Simulation summary

Task: estimate the PBE0-D3(BJ) result for the gas-phase reaction Mg(triaz)2 → Mg(triaz) + triaz (triaz: 1,3-diisopropyltriazenido).
Answer: interatomic distance from magnesium to the nitrogen atom of the leaving ligand in the reactant 2.059 Å, total Mayer-Wiberg bond order to the leaving ligand 0.42, net Bader charge on the leaving group in the reactant -0.85 e and electronic dissociation energy to unrelaxed fragments 441 kJ mol⁻¹